Calculations on ScPt$_{2}$Zn [P6$_{3}$/mmc, no. 194] with PET-OMAD-S (machine-learned potential) yield a C44 of 34.28 GPa, a Poisson's ratio (Hill) of 0.366, a longitudinal wave speed c$_{L}$ in a polycrystal of 4.081 km/s, an aggregate shear-wave velocity V$_{S}$ of 1.874 km/s and a θ$_{D}$ from the mean sound velocity of 246.1 K.